| compound | space group | case | method | result |
|---|---|---|---|---|
| MnAlSi | I4mm | - | DFT-r2SCAN | bulk modulus 188 GPa |
| C15 CeNi₂ | - | Ag dopant on a Ni site, site fraction 1/16 | DFT-r2SCAN | density of states within about 0.4 eV of the Fermi level 2.099 states/eV per atom |
| Hf₅Ru₆Sn | Immm | (001) face, film thickness 13.6 Å | DFT-r2SCAN | density of states within about 0.2 eV of the Fermi level 0.493 states/eV per atom |
| 211 MAX phase V₂AlC | - | Pd dopant on an Al site, site fraction 1/8 | DFT-HSE06 | density of states within about 0.4 eV of the Fermi level 0.438 states/eV per atom |